At the r2SCAN meta-GGA level, trigonal In4N2PSb in P3m1 (ε_biax = -2% in the (0001) plane) shows a min. optical phonon freq. at Γ (imag. as negative) of 24.89 cm⁻¹.